Formula; Symmetry; Case; Theory; Remark; Principal ⁶⁹Ga hyperfine value (smallest in size) [MHz]; Principal ⁶⁹Ga hyperfine value (middle in size) [MHz]; Principal ⁶⁹Ga hyperfine value (largest in size) [MHz]
wurtzite GaN; P6₃mc; nitrogen–scandium complex (Nᵢ–Sc(Ga)), charge 0, spin 1/2, about C1 symmetry, nucleus: Ga with 4 N at 1.92 to 1.94 Å, 2.75 Å from the atom with the most spin; HSE06; the isotropic part lacks core polarization; 145; 147; 200